DFT results

According to RPBE, Si on Al's site in Ni2Al3 in P-3m1 (the 2d Al site) (remark: not checked against measurements) has a formation energy relative to that of Si's most stable site (extreme Ni-rich limit, where a native defect costs no energy) of 0.03 eV, a formation energy relative to that of Si's most stable site (extreme Al-rich limit, where a native defect costs no energy) of 0.09 eV and a formation energy relative to that of Si's most stable site (chemical potentials midway between their two extremes) of 0.03 eV.